First-principles data

| compound | functional | remark | reaction energy with each species adsorbed separately [eV] |
|---|---|---|---|
| H-transfer step from adsorbed CH3C(CH2)CH3 to the Ru(10-15) surface, CH3C(CH2)CH3* → CH3C(CH)CH3* + H* | RPBE//rev-vdW-DF2 | not checked against measurements | -0.06 |